Q: What does rev-vdW-DF2 give for the reaction Mo(acac)3(g) + 6 O3(g) → Mo(s) + 9 CO2(g) + 6 CO(g) + 21/2 H2(g) (acac: acetylacetonate) (remark: this method missed its lab check, putting depositions too far uphill)?
A: The reaction energy without zero-point or thermal corrections is -32.72 eV, the Gibbs reaction energy at 200 °C, all gases at 1 bar each is -46.80 eV, the Gibbs reaction energy at 300 °C, all gases at 1 bar each is -49.28 eV and the Gibbs reaction energy at 400 °C, all gases at 1 bar each is -51.77 eV.

Task: estimate the rev-vdW-DF2 result for the reaction Ru(Me-amd)2(CO)2(g) + 1/8 chd(g) → Ru(s) + 2 CH3NC(CH3)NCH2(g) + 2 CO(g) + 3/4 CH4(g) (Me-amd: N,N'-dimethylacetamidinate, chd: 1,3-cyclohexadiene) (remark: this method missed its lab check, putting depositions too far uphill).
Answer: reaction energy without zero-point or thermal corrections 3.82 eV, Gibbs reaction energy at 200 °C, all gases at 1 bar each 0.91 eV, Gibbs reaction energy at 300 °C, all gases at 1 bar each 0.37 eV and Gibbs reaction energy at 400 °C, all gases at 1 bar each -0.16 eV